Calculated properties

Formula & System & Functional & Remark & Total energy difference with respect to the wurtzite-phase film [meV per formula unit] \\
\hline
Mg-Si co-doped h-BN-like AlN (16.7% Mg, 16.7% Si of cation sites), constrained to be planar & epitaxially strained to the (0001) plane of the wurtzite phase at +3% biaxial strain, single Al32Mg8Si8N48 SQS & PBEsol & not checked against measurements & 203.1 \\
Mg-Ti co-doped h-BN-like AlN (8.33% Mg, 8.33% Ti of cation sites), constrained to be planar & epitaxially strained to the (0001) plane of the wurtzite phase at +2% biaxial strain, single Al40Mg4Ti4N48 SQS & PBEsol & not checked against measurements & 152.4 \\